Computed values

LaRhSe3 (Pnma, No. 62), temperature: 600, bands: hse06 / Boltzmann transport at a constant relaxation time (r²SCAN's bands fitted to HSE06's, with spin-orbit coupling) / Seebeck coefficient S at 600 K and zero doping: 10 μV/K
Pb2SeS (R-3m, No. 166), temperature: 600, bands: hse06 / Boltzmann transport at a constant relaxation time (r²SCAN's bands fitted to HSE06's, with spin-orbit coupling) / Seebeck coefficient S at 600 K and zero doping: -12 μV/K
SrBi2Te4 (R-3m, No. 166), temperature: 600, bands: hse06 / Boltzmann transport at a constant relaxation time (r²SCAN's bands fitted to HSE06's, with spin-orbit coupling) / Seebeck coefficient S at 600 K and zero doping: -190 μV/K
ThOTe (P4/nmm), temperature: 600, bands: hse06 / Boltzmann transport at a constant relaxation time (r²SCAN's bands fitted to HSE06's, with spin-orbit coupling) / Seebeck coefficient S at 600 K and zero doping: 22 μV/K
ScInSe2 (R-3m, No. 166), temperature: 600, bands: hse06 / Boltzmann transport at a constant relaxation time (r²SCAN's bands fitted to HSE06's, with spin-orbit coupling) / Seebeck coefficient S at 600 K and zero doping: 195 μV/K